When Sr<sub>2</sub>TiIrO<sub>6</sub> (C2/m) (at 300 K) is calculated with r²SCAN (remark: metallic, and in good metals electrons carry most of the heat; the lattice part leaves out scattering by electrons, so may be too high), the lattice component of thermal conductivity (κ<sub>l</sub>) is 4.5 W/(m K), the lattice contribution to thermal conductivity in the isotopically pure limit is 4.5 W/(m K), the lattice thermal conductivity at a grain size of 100 nm is 3.9 W/(m K), the phononic thermal diffusivity is 1.6 mm²/s, the isochoric heat capacity Cv is 2.77 MJ/(m³ K) and the anharmonic linewidth/frequency (heat-capacity-weighted, %) is 2.9.